Simulation summary

[r2SCAN+rVV10] orthorhombic (Pca2_1) Hf0.5Zr0.5O2(001) ferroelectric capacitor with N-terminated TiN(111) electrodes at zero bias, 8 cation planes thick, ordered alloy, rock-salt TiN strained to fit the film, abrupt single-domain model, polarization counted from cubic fluorite, with 1 O removed for each outermost cation at its top interface, polarized away from the top interface, at the interface that the polarization points toward (remark: not checked against measurements; the film reconstructed here): density of atomic contacts across the interface between film-side O and electrode-side Ti = 1.3 per nm², min. contact length (film O to electrode Ti) = 2.01 Å, avg. contact length, film O to electrode Ti = 2.01 Å, density of atomic contacts across the interface between film-side Hf and electrode-side N = 6.3 per nm², min. contact length (film Hf to electrode N) = 2.25 Å, avg. contact length, film Hf to electrode N = 2.53 Å